bond scission of adsorbed CH2CO that gives CH2C* and O* on molybdenum (321)
functional: harmonic transition-state theory on RPBE//rev-vdW-DF2
log10(kf/s⁻¹) at 200 °C: 9.5
log10(kf/s⁻¹) at 300 °C: 10.2
log10(kf/s⁻¹) at 400 °C: 10.6
300 °C reverse rate constant per site at unit coverages, log10(k/s⁻¹): -3.3
log10 of the probability of reaction per surface impingement from the gas at 300 °C: 0.0

reaction Ru(chd)(CO)3* → Ru(cyclo[CH2CHCHCHCHCH])(CO)3* + H* on Ru(10-11), chd: 1,3-cyclohexadiene
functional: harmonic transition-state theory on r2SCAN+rVV10//rev-vdW-DF2
remark: the same calculation in rev-vdW-DF2 missed its lab check on barriers
log10(kf/s⁻¹) at 200 °C: 10.9
log10(kf/s⁻¹) at 300 °C: 11.3
log10(kf/s⁻¹) at 400 °C: 11.5
300 °C reverse rate constant per site at unit coverages, log10(k/s⁻¹): 5.4
log10 of the probability of reaction per surface impingement from the gas at 300 °C: 0.0

splitting of chemisorbed Rh(CH2CHCCH2) into a rhodium adatom and adsorbed CH2CHCCH2 on Rh(211)
functional: harmonic transition-state theory on r2SCAN+rVV10//rev-vdW-DF2
remark: the same calculation in rev-vdW-DF2 missed its lab check on barriers; the slab's lower magnetic state isn't used
log10(kf/s⁻¹) at 200 °C: 8.8
log10(kf/s⁻¹) at 300 °C: 9.4
log10(kf/s⁻¹) at 400 °C: 9.9
300 °C reverse rate constant per site at unit coverages, log10(k/s⁻¹): 11.3

the reaction C2H4* + O* → CH2CH* + OH* on Ir(111)
functional: harmonic transition-state theory on r2SCAN+rVV10//rev-vdW-DF2
remark: the same calculation in rev-vdW-DF2 missed its lab check on barriers
lg(kf/s⁻¹) at 200 °C, site-normalised, unit coverages: 0.1
lg(kf/s⁻¹) at 300 °C, site-normalised, unit coverages: 2.3
lg(kf/s⁻¹) at 400 °C, site-normalised, unit coverages: 3.9
300 °C reverse rate constant per site at unit coverages, log10(k/s⁻¹): 2.7

Cl atom transfer from adsorbed SiClF2 to the Si-terminated C54-TiSi2(111) surface, leaving SiF2*
functional: harmonic transition-state theory on optB88-vdW//rev-vdW-DF2
remark: the same calculation in rev-vdW-DF2 missed its lab check on barriers; the saddle has no imaginary mode on a rigid slab
log10(kf/s⁻¹) at 200 °C: 9.3
log10(kf/s⁻¹) at 300 °C: 9.9
log10(kf/s⁻¹) at 400 °C: 10.3
300 °C reverse rate constant per site at unit coverages, log10(k/s⁻¹): 11.8